According to PBE, KCrSbAsS7 (P1) (remark: doubtful: it includes the strain energy of another functional's geometry) has a mixing energy relative to KCrAs₂S₇ and KCrSb₂S₇ in the C2 structure of 1.263 meV/atom.